InAlP2 [P3m1] (on the lattice of InAlAs2) was studied in DSH, where its theoretical minimum vertical band gap equals 1.787 eV. When Al0.5In0.5P (alloy, F-43m) is measured, the smallest direct gap is 2.61 eV (film, 6e+17 carriers per cm³, p-type cladding layer in laser structure, photoreflectance).

Within rVV10, monoclinic C12Cl8N4O2 [C2/m] is found to have a harmonic average of the effective mass of holes over crystal directions of 1.892 m₀.